First-principles data

compound & symmetry & system & functional & remark & result & experiment \\
\hline
ordered GaSe0.75S0.25 & - & isolated sheet, biaxially strained in plane by -0.5% & SCAN & doubtful & hole effective mass m_h* harmonically averaged over directions 2.656 m₀ & - \\
6H-carborundum & P6_3mc, #186 & under biaxial strain of +2% in the (0001) plane & GLLB-SC & - & hole effective mass m_h* harmonically averaged over directions 0.589 m₀ & unstrained SiC (6H, P63mc): hole mass 1 m_e (single overall value) \\
Mg2TeSe & P-6m2 & - & GGA-PBEsol & doubtful & hole effective mass m_h* harmonically averaged over directions 0.325 m₀ & - \\
brucite-type CdH2O2 & - & - & r2SCAN+rVV10 & - & hole effective mass m_h* harmonically averaged over directions 1.137 m₀; Voigt–Reuss–Hill shear modulus 27.24 GPa; VRH Young's modulus 70.70 GPa; stiffness matrix element C11 123.4 GPa; stiffness matrix element C12 61.02 GPa & - \\
Ge3C5 & P-43m, #215 & - & r²SCAN & - & hole effective mass m_h* harmonically averaged over directions 0.429 m₀; Voigt–Reuss–Hill shear modulus 193.6 GPa; VRH Young's modulus 450.1 GPa; stiffness matrix element C11 423.1 GPa; stiffness matrix element C12 121.9 GPa & - \\
monoclinic hafnium(IV) oxide & P2_1/c, #14 & +1% biaxial strain parallel to (010), zero out-of-plane strain & GGA-PBEsol & - & hole effective mass m_h* harmonically averaged over directions 2.365 m₀; elastic strain energy 2.597 meV/atom; ⟨σ_∥⟩ (tension positive) 4.138 GPa & - \\
indium aluminum sulfide (InAlS3) & C2/m, #12 & - & GGA-PBE & - & hole effective mass m_h* harmonically averaged over directions 0.357 m₀ & - \\
scandium lead niobium oxide (ScPb2NbO6) & Amm2, #38 & under biaxial strain of -1.5% in the (100) plane & GGA-PBE & - & hole effective mass m_h* harmonically averaged over directions 0.629 m₀; elastic strain energy 3.328 meV/atom; ⟨σ_∥⟩ (tension positive) -2.326 GPa & - \\
strontium zirconium titanium oxide (Sr2ZrTiO6) & Pmm2, #25 & - & WC & doubtful & hole effective mass m_h* harmonically averaged over directions 1.348 m₀ & - \\
LiYPCl & R3m, #160 & under biaxial strain of +2.25% in the (0001) plane & PBE+D3(BJ) & - & hole effective mass m_h* harmonically averaged over directions 2.448 m₀; elastic strain energy 6.679 meV/atom; ⟨σ_∥⟩ (tension positive) 2.372 GPa & - \\
ordered Ge0.1Si0.9 & Cm, #8 & - & GFN1-xTB (tight binding) & - & hole effective mass m_h* harmonically averaged over directions 0.282 m₀ & - \\
Li2TiGeO5 & P4/nmm, #129 & under 10 GPa pressure & LDA & - & hole effective mass m_h* harmonically averaged over directions 1.353 m₀ & - \\
HfSnS4 & P-3m1 & -1.6% uniaxial strain along [11-20] & r2SCAN+D3(BJ) & doubtful & hole effective mass m_h* harmonically averaged over directions 0.402 m₀ & - \\
ordered Ge0.25Si0.75O2 & Cmmm, #65 & - & GGA-PBE & - & hole effective mass m_h* harmonically averaged over directions 1.277 m₀ & - \\
indium gallium aluminum phosphide (In2GaAlP4) & P-4m2, #115 & under biaxial strain of -1% in the (001) plane & r²SCAN & - & hole effective mass m_h* harmonically averaged over directions 0.245 m₀; elastic strain energy 1.758 meV/atom; ⟨σ_∥⟩ (tension positive) -1.203 GPa & - \\
indium gallium aluminum oxide (In2GaAlO6) & P-6m2, #187 & shear strain of +4.5% between the [0001] and [11-20] directions & PW91 & doubtful & hole effective mass m_h* harmonically averaged over directions 1.737 m₀ & - \\
scandium indium gallium nitride (ScInGaN3) & P3m1, #156 & under biaxial strain of -0.8% in the (10-10) plane & WC & doubtful & hole effective mass m_h* harmonically averaged over directions 0.655 m₀ & - \\
barium zirconium lead oxide (Ba2ZrPbO6) & P4/mmm, #123 & - & GGA-PBEsol & - & hole effective mass m_h* harmonically averaged over directions 1.134 m₀ & - \\
barium titanium tin oxide (Ba3Ti2SnO9) & P4/mmm, #123 & - & GGA-PBE & doubtful & hole effective mass m_h* harmonically averaged over directions 1.391 m₀ & - \\
In2GaAl3N6 & P3m1 & at 2.5 GPa & PBEsol+D3(BJ) & - & hole effective mass m_h* harmonically averaged over directions 0.637 m₀ & - \\
MgGeSSe & R3m & - & GGA-PBEsol & - & hole effective mass m_h* harmonically averaged over directions 0.969 m₀ & - \\
In2ClI & Amm2 & - & rev-vdW-DF2 & - & hole effective mass m_h* harmonically averaged over directions 0.325 m₀ & - \\
ordered Sc0.5In0.5N & R-3m, #166 & - & GGA-PBEsol & - & hole effective mass m_h* harmonically averaged over directions 0.403 m₀; Voigt–Reuss–Hill shear modulus 109.9 GPa; VRH Young's modulus 277.7 GPa; stiffness matrix element C11 383.9 GPa; stiffness matrix element C12 114.3 GPa & - \\
magnesium metastannate & P4mm, #99 & - & vdW-DF & doubtful & hole effective mass m_h* harmonically averaged over directions 2.422 m₀ & - \\